DFT results

At the DFT-PBEsol level, a single Mo adatom on Cu(111) with both in-plane lattice constants reduced by 1.5% (remark: not checked against measurements) shows a hopping diffusion barrier in the easiest direction of 0.019 eV.
According to r²SCAN+rVV10, a single Mo adatom on Ru(0001) with Si in a quarter of its top layer (remark: not checked against measurements; the slab's magnetism may be an artefact; the added element's arrangement is assumed) has a hopping diffusion barrier in the easiest direction of 0.579 eV.
At the DFT-PBEsol level, a single Cu adatom on W(110) with Zn in a quarter of its top layer (remark: not checked against measurements; the added element's arrangement is assumed) shows a hopping diffusion barrier in the easiest direction of 0.500 eV and a barrier for exchange with a surface atom of 0.670 eV.
According to r²SCAN+rVV10, an adsorbed Ir monomer on Mo(110) stretched biaxially by 1.5% (remark: not checked against measurements) has a hopping diffusion barrier in the easiest direction of 0.776 eV.